First-principles data

[r2SCAN] Mn5Ni7Cu4Ge4 (space group C2): net moment = 1.08 μB/atom
[r2SCAN] GdMg₈Ru (space group P4/mmm) (remark: the magnetic order is undecided): net moment = 0.00 μB/atom
[r2SCAN+rVV10] AgScTe₂ (space group R3̄m): net moment = 0.00 μB/atom
[PBE] LaU2Se4 (space group I-42d): net moment = 0.99 μB/atom
[r2SCAN+U] CrNbF6 (space group P-1): net moment = 0.62 μB/atom
[r2SCAN] Na4Cu2S3 (space group C2/m): net moment = 0.00 μB/atom
[r2SCAN+rVV10] Pb5Ti2O9 (space group Imm2): net moment = 0.00 μB/atom
[PBE] Ta4PtSi (space group P4/nbm): net moment = 0.00 μB/atom